Calculated properties

r2SCAN+rVV10 gives Cu1 Rb1 Te2 in P4/nmm an atomic volume of 30.7 Å³ per atom.
r2SCAN+rVV10 predicts that Ga5 Sb3 Sn1 Te1 in P1 has an atomic volume of 28.9 Å³ per atom.
HSE06+D3 predicts that Pb1 Te3 in P4/mmm has an atomic volume of 31.4 Å³ per atom.
DFT (r2SCAN) predicts that Hf1 O6 Ti2 in P2₁/c (nonmagnetic calculation) has an atomic volume of 11.5 Å³ per atom.
r2SCAN+rVV10 gives Bi3 Sb1 Se3 in P2₁/m an atomic volume of 32.0 Å³ per atom.
DFT (r2SCAN) gives Mo1 Pd3 Pt3 in P6₃/m an atomic volume of 15.1 Å³ per atom.
DFT (r2SCAN) predicts that Al2 As1 Cu1 Se2 in I4̄m2 has an atomic volume of 22.0 Å³ per atom.
DFT (r2SCAN) predicts that Ni21 P6 Pb2 in Fm3̄m (nonmagnetic calculation) has an atomic volume of 11.7 Å³ per atom.
DFT (r2SCAN) predicts that Rh7 W1 in Cmmm has an atomic volume of 13.9 Å³ per atom.
HSE06+D3 predicts that O40 Pd7 Se16 Sr1 in P1̄ has an atomic volume of 14.7 Å³ per atom.
vdW-DF-cx predicts that Sc1 Se3 in P2₁/m has an atomic volume of 22.6 Å³ per atom.
r2SCAN+rVV10 gives Ga1 In1 Te1 in P2₁/m an atomic volume of 28.5 Å³ per atom.
DFT (PBEsol) predicts that Ag6 Pd1 in R3̄m has an atomic volume of 16.4 Å³ per atom.
hybrid DFT (HSE06) gives Cu3 Fe1 S4 in P3m1 an atomic volume of 18.0 Å³ per atom.
r2SCAN+U+rVV10 gives CdNi2O4 in I41/amd an atomic volume of 10.9 Å³ per atom.
DFT (r2SCAN) gives Fe11 Rh5 in P4/mmm an atomic volume of 12.8 Å³ per atom.